compound	symmetry	functional	remark	result
AgAl5Te8	P-42m	HSE06 with spin–orbit coupling	-	undoped conductivity over relaxation time (900 K) 0.00060 ×10¹⁸ per Ω m s
orthorhombic Sc₄O₄Se₃	Amm2, #38	HSE06 with spin–orbit coupling	-	undoped conductivity over relaxation time (900 K) 0.0063 ×10¹⁸ per Ω m s
monoclinic PtGeSe₄	C2/m, #12	HSE06 with spin–orbit coupling	-	undoped conductivity over relaxation time (600 K) 0.00084 ×10¹⁸ per Ω m s; undoped conductivity over relaxation time (900 K) 0.033 ×10¹⁸ per Ω m s
AgCuZnSiTe4	I-4	r²SCAN with spin–orbit coupling	The undoped crystal's own electrons and holes change the coefficient by 10 μV/K or more up to 10¹⁹ per cm³ at 600 K and up to 10¹⁹ at 900 K, and the second set's often at heavier doping and lower temperature too. Those values, of which some even have their sign reversed, hang on the gap, and on giving electrons and holes the same relaxation time. r2SCAN usually makes a gap too narrow. HSE06 gives these bands a gap of 0.79 eV	undoped conductivity over relaxation time (300 K) 0.0018 ×10¹⁸ per Ω m s; undoped conductivity over relaxation time (600 K) 0.14 ×10¹⁸ per Ω m s; undoped conductivity over relaxation time (900 K) 0.82 ×10¹⁸ per Ω m s